DFT results

| formula | space group | system | experiment | method | remark | result |
|---|---|---|---|---|---|---|
| Ba2HfZrO6 | Fm-3m | at 6 GPa | - | HSE06@PBE | - | computed band gap 5.21 eV |
| Ge3N4 | P31c, trigonal | - | Ge3N4 (phase not stated): formation enthalpy = -65.3 kJ/mol (298 K) | PET-OMat-S (machine-learned potential) | - | formation energy -0.11 eV/atom |
| AsGe2S5Sb | P3m1, trigonal | - | - | HSE06@PBE | - | computed smallest direct gap 0.747 eV |
| MnP-type NiSi | - | (100) in-plane biaxial strain of -1.2% | - | DFT (PBE) | - | longest distance from Si to its first shell of neighbours 2.674 Å; strain normal to the (100) plane 1.328 % |
| AgBiK2 | Cmcm, orthorhombic | - | - | DFT (PBEsol) | - | hole mass (harmonic mean over directions) 1.278 m_e |
| Ge2O6Sn | C2, monoclinic | - | - | DFT (PBE) | - | electron effective mass 0.41 m_e |
| O6PbSc2Zr | R32, rhombohedral | under 8 GPa pressure | - | DFT (PBEsol) | - | change in volume -5.024 % |
| GeSiN2O | P21 | - | - | DFT (PBEsol) | - | lattice constant a 5.372 Å; lattice constant b 4.988 Å; lattice constant c 5.388 Å; density 3.725 g/cm³; mean distance to the nearest neighbour 1.699 Å |
| Co5ErFe4Ge4 | I4/mcm, tetragonal | - | - | DFT (PBE) | - | lattice constant a 7.867 Å; lattice constant c 11.80 Å |
| InScN2 | P3m1 | - | - | DFT (PBE) | - | volume 15.3 Å³/atom |
| tetragonal Ru2Si3 | P-4c2, tetragonal | - | band gap = 0.44 eV (high-temperature, thermal gap) | HSE06@PBE | - | computed smallest direct gap 0.797 eV |
| BaSrTi2O6 | I4mm | +4.5% shear strain between [001] and [100] | - | mBJ | doubtful | hole mass (harmonic mean over directions) 1.500 m_e |
| alpha-MnTe | P63/mmc, hexagonal | - | a = 4.143 Å (α, NiAs type, 293 K), density = 6 g/cm³ (hexagonal, 298 K) | DFT (PBE) | - | lattice constant a 4.099 Å; lattice constant c 6.446 Å; density 6.462 g/cm³; mean distance to the nearest neighbour 2.863 Å |
| CO8Si3 | C2, monoclinic | - | - | PBE0@PBE | - | computed band gap 8.66 eV |
| GaInSc2Se6 | R3, rhombohedral | - | - | PW91 | doubtful: it includes the strain energy of another functional's geometry | formation energy -1.03 eV/atom |
| MoS4Ta | C2/m, monoclinic | uniaxial [010] strain of +1.5% | - | PBE+D3(BJ) | - | longest distance from S to its first shell of neighbours 2.453 Å; mean transverse strain -0.249 % |
| AlGaS6Sc2 | R3, rhombohedral | uniaxial [0001] strain of -2% | - | DFT (PBEsol) | - | computed smallest direct gap 1.809 eV |
| CoLi8O6 | P63cm, hexagonal | uniaxial [0001] strain of +1% | - | DFT (PBE) | - | lattice constant a 5.475 Å; lattice constant c 11.01 Å; density 2.446 g/cm³; mean distance to the nearest neighbour 1.903 Å; shortest distance from O to its first shell of neighbours 1.747 Å; longest distance from O to its first shell of neighbours 2.152 Å |
| HfO8Si2Zr | I-4m2, tetragonal | uniaxial [100] strain of +2.4% | - | DFT (PBE) | - | lattice constant c 5.978 Å; density 5.576 g/cm³; mean distance to the nearest neighbour 1.726 Å; shortest distance from Zr to its first shell of neighbours 2.146 Å; longest distance from Zr to its first shell of neighbours 2.284 Å; mean transverse strain -0.380 % |
| CaMgZn4As4 | P2/m | - | - | PBEsol+D3(BJ) | doubtful: the gap is so narrow that the bands may be crossed or inverted | computed band gap 0.12 eV |
| Cr2FeP10Si2 | P21/c, monoclinic | - | - | DFT (PBE) | - | formation energy -0.18 eV/atom |
| Re2S2SeTe | P3m1, trigonal | - | - | rVV10 | - | formation energy -0.09 eV/atom |
| NiPt2Rh | P3m1, trigonal | fixed CoPt2Ni cell | - | DFT (r2SCAN) | - | magnetic moment 0.66 μB/atom |
| AlInSe3 | R-3c, rhombohedral | under 6 GPa pressure | - | DFT (PBE) | - | lattice constant a 6.654 Å; lattice constant c 16.88 Å; density 5.831 g/cm³; mean distance to the nearest neighbour 2.513 Å; shortest distance from Al to its first shell of neighbours 2.502 Å; longest distance from Al to its first shell of neighbours 2.502 Å |